Computed values

Ge$_{2}$MgO$_{6}$Zn (R3)
functional: rigid-ion Morse (force field)
isotropic shear modulus μ (Hill approximation): 89.70 GPa
aggregate Young's modulus Y (VRH): 232.4 GPa
C11: 383.4 GPa
C12: 147.9 GPa
C13: 88.81 GPa
C33: 309.1 GPa

FeCo4Pd (Cm)
functional: EAM (force field)
isotropic shear modulus μ (Hill approximation): 52.75 GPa
aggregate Young's modulus Y (VRH): 143.4 GPa
maximum zone-centre vibrational frequency of the computational cell: 297.2 cm⁻¹
ΔH$_{mix}$ relative to FeCo$_{5}$ (Cm) and FePd$_{5}$ (Cm): 28.87 meV per atom
Poisson's ratio (Hill): 0.359
longitudinal sound speed in the polycrystalline material: 5.085 km s⁻¹

L12 AgPd$_{3}$
functional: MACE-MPA-0 (machine-learned potential)
isotropic shear modulus μ (Hill approximation): 43.09 GPa
aggregate Young's modulus Y (VRH): 116.2 GPa
maximum zone-centre vibrational frequency of the computational cell: 181.2 cm⁻¹
ΔH$_{mix}$ from the Fm$\bar{3}$m end members Ag and Pd: -25.05 meV per atom
Poisson's ratio (Hill): 0.348
longitudinal sound speed in the polycrystalline material: 4.085 km s⁻¹

PdPtSi$_{2}$ (P2$_{1}$/m)
functional: PET-MAD-S 1.6 (machine-learned potential)
isotropic shear modulus μ (Hill approximation): 69.21 GPa
aggregate Young's modulus Y (VRH): 181.0 GPa
Poisson's ratio (Hill): 0.307
longitudinal sound speed in the polycrystalline material: 5.008 km s⁻¹
transverse elastic wave velocity in the polycrystal: 2.641 km s⁻¹
Debye temperature from elastic wave velocities: 356.7 K

N$_{2}$ScY (P3m1)
functional: SevenNet-0 (machine-learned potential)
isotropic shear modulus μ (Hill approximation): 100.5 GPa
aggregate Young's modulus Y (VRH): 254.2 GPa
C11: 312.7 GPa
C12: 118.9 GPa
C13: 112.1 GPa
C33: 315.3 GPa

LaMgTl (P$\bar{6}$2m)
functional: PET-OMat-S (machine-learned potential)
isotropic shear modulus μ (Hill approximation): 28.55 GPa
aggregate Young's modulus Y (VRH): 70.59 GPa
C11: 72.28 GPa
C12: 28.44 GPa
C13: 29.68 GPa
C33: 82.20 GPa

ordered Si$_{2.5}$Ge$_{0.5}$N$_{4}$ (I$\bar{4}$)
functional: r2SCAN
isotropic shear modulus μ (Hill approximation): 154.4 GPa
aggregate Young's modulus Y (VRH): 387.6 GPa
ΔH$_{mix}$ relative to Ge$_{3}$N$_{4}$ (I$\bar{4}$3d) and Si$_{3}$N$_{4}$ (I$\bar{4}$3d): 4.124 meV per atom
Poisson's ratio (Hill): 0.255
theoretical Vickers hardness (H$_{v}$, empirical model): 23.32 GPa
longitudinal sound speed in the polycrystalline material: 10.94 km s⁻¹

AlGaNP (P3m1)
functional: PBEsol
remark: doubtful
isotropic shear modulus μ (Hill approximation): 50.08 GPa
aggregate Young's modulus Y (VRH): 131.7 GPa
C11: 178.5 GPa
C12: 99.37 GPa
C13: 72.21 GPa
C33: 222.5 GPa